compound & case & theory & remark & result \\
\hline
solid Ta(iPr-famd)(NMe2)3(N3) & molecular crystal, space group P212121, 4 formula units per primitive cell & rev-vdW-DF2 & - & ρ 1.647 g/cm^3; shortest unit-cell edge 6.998 Å; middle lattice constant 16.593 Å; maximum lattice parameter, max(a, b, c) 16.751 Å \\
solid Hf(C17H29)(C7H7) (C17H29 has SMILES CC(C)c1c[c-](C(C)C)c(C(C)C)c1C(C)C, C7H7 has SMILES C1=CC=C[CH-]C=C1) & molecular crystal, space group P21/c, 4 formula units per primitive cell, hypothetical packing copied from the Zr analogue & rev-vdW-DF2 & - & ρ 1.610 g/cm^3; length of the crystallographic unique axis 8.523 Å \\
wurtzite AlN with Zn on 16.7% of the cation sites and Ti on 16.7% of the cation sites & (0001) film at +1% biaxial strain, one quasi-random Al32Zn8Ti8N48 cell & r²SCAN+rVV10 & - & mass density 3.832 g/cm^3; effective frequency of polar phonons polarized perpendicular to c 598 cm-1; effective polar phonon frequency along c 520 cm-1 \\
wurtzite AlN alloyed with Gd at 8.33% of the cation sites & (0001) film, biaxial strain ε = -2%, one quasi-random cation arrangement in an Al44Gd4N48 cell & r²SCAN+rVV10 & - & mass density 4.041 g/cm^3; effective frequency of polar phonons polarized perpendicular to c 658 cm-1; effective polar phonon frequency along c 594 cm-1 \\
hexagonal wurtzite Al0.75Sc0.25N with a cation-site Zn fraction of 8.33% and an anion-site O fraction of 8.33% & zero stress, one Al32Sc12Zn4N44O4 special quasirandom structure (SQS) & r²SCAN+rVV10 & - & mass density 3.586 g/cm^3; effective frequency of polar phonons polarized perpendicular to c 599 cm-1; effective polar phonon frequency along c 480 cm-1 \\
Hf0.5Zr0.5O2 in the tetragonal P42/nmc structure with Mg replacing 6.25% of the cations, charge-balanced by vacancies on 3.12% of the O sites & zero stress, one Hf15Zr15Mg2O62 special quasirandom structure (SQS) & r²SCAN+rVV10 & the tetragonal cell is distorted, and is tetragonal only on average & mass density 7.985 g/cm^3; effective IR-active phonon frequency 219 cm-1 \\
Al3Ta (amorphous) & melted and then quenched & PBEsol & a learned potential made the glass & mass density 6.56 g/cm^3; volume change from the I4/mmm crystal with as many atoms (uncertain by 0.5 points or more) 6.4 % \\
P21/c HfO2 with 6.25% of the cations replaced by Al, charge-balanced by O vacancies at 1.56% site concentration & coherent with the (001) plane of the polar phase at +2% biaxial strain, in its own most stable orientation, one SQS supercell (Hf30Al2O63) & r²SCAN+rVV10 & - & mass density 9.749 g/cm^3; effective IR-active phonon frequency 343 cm-1 \\